Crystal; Case; Functional; Remark; Result
an O vacancy near the interface of amorphous Al2O3 on amorphous InGa3Zn2O8; 2.4 Å into the amorphous InGa3Zn2O8 from interface 1, at a site bonded to 2 Ga + 2 Zn; TASK; "one site in one model; a metastable level in HSE06; the glass itself may hold the carrier; includes a wider rearrangement of the stack; not converged with the cell's size; a lower structure may be missing; the same calculation in HSE06 missed its lab check"; transition level above valence band of amorphous InGa3Zn2O8 (+2/+1) 2.27 eV
interstitial H near the a-HfO2/a-InGa3Zn2O8 interface; z = 0.6 Å into a-InGa3Zn2O8 (z = 0 at interface 2), nearest bonded atoms 1 O at q = +1, 1 Ga and 1 Hf at q = -1; TASK; "one site in one model; one charge is only metastable; the same calculation in HSE06 missed its lab check"; transition level above valence band of amorphous InGa3Zn2O8 (+1/0) 4.74 eV